Simulation summary

We ran TASK on N on Si's site with added H near the interface of nitrided SiO2 on Si(001) (7.6 Å into the Si from interface 1) (remark: one site in one model; shallow levels aren't counted; the passivant doesn't stay bonded at the defect) and found that its q for all EF within the Si band gap is 0.00 e. When a regular Hf atom (as a self-trapping site) near the interface of HfO2/SiO2 on Si(001) (model 2) (0.5 Å into the amorphous SiO2 from interface 2, the first interface of SiO2 with HfO2, at a site bonded to 5 O) is calculated with r2SCAN (remark: one site in one model; shallow levels aren't counted), the q for all EF within the Si band gap is 0.00 e.